{"compound": "NaCuTe", "space_group": "P4/nmm", "method": "r2SCAN meta-GGA", "mean Bader charge (Na) [e]": 0.84, "mean Bader charge (Cu) [e]": 0.17, "mean Bader charge (Te) [e]": -1.01}